DFT results

Crystal  Case  Functional  Remark  Bader charge of Ti with the core hole (hole charge included) [e]
pristine (101) facet of anatase TiO$_2$  surface Ti atom (bonded to 5 O, and to N of the adsorbate; 0.7 Å below the adsorbate-free surface's top heavy atom) beside intact adsorbed N2H4, coverage 0.86 per nm²  r2SCAN on r2SCAN+rVV10 geometries  less sure, as electrons probably drifted into a level that the hole pulls down  2.06